Task: estimate the r2SCAN+U result for trigonal Rb₂Np(PO₄)₂ [P-3, No. 147].
Answer: magnetic moment per atom 0.23 μ_B/atom

Task: estimate the r2SCAN meta-GGA result for hexagonal ordered ZrAs₀.₅P₀.₅ [P6₃/mmc, No. 194].
Answer: modulus of elasticity in shear 82.3 GPa, E-modulus 205 GPa, Poisson's ratio σ 0.25, crystal density 6.15 g/cm^3, bulk modulus −V(∂P/∂V) 135 GPa and universal elastic anisotropy index 0.57

Task: estimate the r2SCAN meta-GGA result for MgRu2Sb [Fm-3m].
Answer: atomic volume 15.3 Å^3/atom

Task: estimate the r2SCAN+U result for monoclinic Sr₃Co₂O₆ [C2/c, No. 15].
Answer: mean Sr Bader volume 15.5 Å³, mean Co Bader volume 8.2 Å³ and mean O Bader volume 12.7 Å³

Task: estimate the r2SCAN+rVV10 result for cubic Ho₄Sb₃ [I-43d, No. 220].
Answer: reflectance dip wavelength 570 nm and reflectivity at the dip 33 %

Task: estimate the r2SCAN meta-GGA result for pyrite-type ZnF₂.
Answer: elastic constant C11 192 GPa, elastic constant C12 102 GPa and elastic constant C44 51.3 GPa

Q: What does r2SCAN+rVV10 give for tetragonal Cs₂CuCdBr₆ [I4/mmm, No. 139]?
A: The in-plane (ab) electron effective mass is 2.1 m_0 and the me* along c is 36 m_0.

Task: estimate the HSE06 hybrid DFT result for monoclinic AgInMo₂O₈ [C2, No. 5].
Answer: theoretical bandgap energy 0.20 eV
In experiments on AgInMo2O8 (phase not stated), the optical gap is 2.25 eV (powder, nanostructure, hydrothermal nanosheets, UV-vis diffuse reflectance).

Task: estimate the r2SCAN+rVV10 result for triclinic C₁₈H₂₁O₆P [P1, No. 1].
Answer: minimum carbon–hydrogen bond distance d_min 1.08 Å, minimum carbon–oxygen bond distance d_min 1.20 Å, smallest carbon–carbon separation d_min 1.36 Å and minimum phosphorus–oxygen bond distance d_min 1.47 Å

Task: estimate the HSE06 hybrid DFT result for monoclinic CeUBr₂Cl₄ [Pm, No. 6].
Answer: theoretical direct band gap 2.66 eV

Task: estimate the r2SCAN meta-GGA result for tetragonal ScIr₂Ga₂ [P4/mbm, No. 127].
Answer: minimum iridium–gallium bond distance d_min 2.53 Å and smallest scandium–scandium separation d_min 2.86 Å

Q: What does r2SCAN shifted to the HSE06 gap give for monoclinic RbAgIrF₆ [C2, No. 5]?
A: The index of refraction at 589 nm for light polarized 6° from the c-axis is 1.57, the refractive index at 589 nm nearly normal to the bc plane is 1.81 and the refractive index along the b axis at 589 nm is 2.06.